Computed values

carborundum (P6$_{3}$mc), one O atom in place of Si at a (4,4) stacking fault (quadruple Shockley type) on the (0001) plane, 4H polytype, Zhdanov notation read towards the Si face, charge state 0; r²SCAN (VASP) (remark: not checked against measurements); E$_{seg}$ (site nearest the SF plane vs. bulk h site, negative = bound): -0.009 eV
aluminium phosphide (F$\bar{4}$3m), Li interstitial at the (111) intrinsic stacking fault, defect charge of +1; HSE06 on r²SCAN geometries (VASP) (remark: not checked against measurements; uncertain by about 0.005 eV from the potential step across the fault); minimum segregation energy over sites in the planar fault, for the side of the polar fault on which the defect has the lower energy, negative if bound to the fault: 0.096 eV; dopant segregation energy at the most favorable site near the fault, taken from the side of the polar fault with the lower dopant energy, negative values meaning segregation is favored: 0.000 eV
BP (F-43m), C on P's site at the coherent twin boundary on (111), a rotation twin, charge -1; r²SCAN (VASP) (remark: not checked against measurements; uncertain by about 0.005 eV from the potential step across the fault); dopant segregation energy at the site closest to the fault plane, taken from the side of the polar fault with the lower dopant energy, negative values meaning segregation is favored: 0.080 eV; dopant segregation energy at the most favorable site near the fault, taken from the side of the polar fault with the lower dopant energy, negative values meaning segregation is favored: 0.007 eV
single Mo_N substitution in the top atomic plane of the N-terminated (10$\bar{1}$1) surface of ε-TaN, Mo does not stay on-site when relaxed; r²SCAN+rVV10 on rescaled rev-vdW-DF2 geometries (remark: the same calculation in rev-vdW-DF2 missed its lab check on pure metals; reference state: metastable, as a structure with a displaced host atom lies over 1 eV lower); segregation energy relative to the equivalent site 4.8 Å below the surface (negative if this site is favored): -5.40 eV
Ta (Im-3m), Zn on Ta's site at the top of the slip by 1/2[1-11] on (110); RPBE on r²SCAN geometries (remark: not checked against measurements); segregation energy at the site closest to the fault plane (negative = bound): -0.116 eV
elemental silicon (Fd$\bar{3}$m), V substituting for Si at the (111) coherent twin boundary, defect charge of +1; HSE06 on r²SCAN geometries (remark: not checked against measurements; the cell has little or no gap; the charge may not stay on the guest; the cell has no gap, so the charge may not stay on the guest); segregation energy at the site closest to the fault plane (negative = bound): 0.012 eV; E$_{seg}$ at the most stable site near the fault, negative for binding: -0.019 eV
H_Si defect 0.6 Å beneath the Ni-terminated (100) surface of δ-Ni$_{2}$Si, axis setting b < a < c, H sits beside the vacancy centre, formation of the vacancy included; rev-vdW-DF2 (remark: this method missed its lab check on pure metals); segregation energy relative to the equivalent site 3.5 Å below the surface (negative if this site is favored): 0.12 eV
rhenium (P6$_{3}$/mmc), Fe replacing Re at the I$_{2}$ fault, (0001) plane,; r²SCAN (remark: not checked against measurements); segregation energy at the site closest to the fault plane (negative = bound): -0.125 eV
Pd substituting for one Si atom at a depth of 2.7 Å in Si-terminated IrSi(011), indexed with b < a < c; RPBE on rescaled rev-vdW-DF2 geometries (remark: the same calculation in rev-vdW-DF2 missed its lab check on pure metals; reference state: a whole plane shifted sideways, so it may depend on the slab's size); segregation energy relative to the equivalent site 4.5 Å below the surface (negative if this site is favored): 0.11 eV
elemental silver (Fm$\bar{3}$m), Be substituting for Ag at the (111) coherent twin boundary; r²SCAN (VASP) (remark: not checked against measurements); segregation energy at the site closest to the fault plane (negative = bound): -0.013 eV
Ir substituting for one Al atom at a depth of 2.9 Å in Al-terminated NiAl(100); BEEF-vdW on rescaled rev-vdW-DF2 geometries (remark: the same calculation in rev-vdW-DF2 missed its lab check on pure metals); segregation energy relative to the equivalent site 5.7 Å below the surface (negative if this site is favored): -0.68 eV
gold (Fm$\bar{3}$m), Zr substituting for Au at the (111) coherent twin boundary; r²SCAN (VASP) (remark: not checked against measurements); segregation energy at the site closest to the fault plane (negative = bound): 0.041 eV; E$_{seg}$ at the most stable site near the fault, negative for binding: -0.007 eV